amorphous InGaZnO4 (cooled at 3 K/ps), Zn atom (bonded to 4 O at 1.94 to 2.12 Å), defect-free, quenched sample 1 / r²SCAN with semicore states (remark: such values missed their lab check; a learned potential made the glass) / ⁶⁷Zn quadrupolar coupling constant C_Q 16.4 MHz